Calculated properties

Compound	Space group	Functional	Volume per atom [Å^3/atom]
Al2WMoV8	I4/mmm, tetragonal	HISS	13.7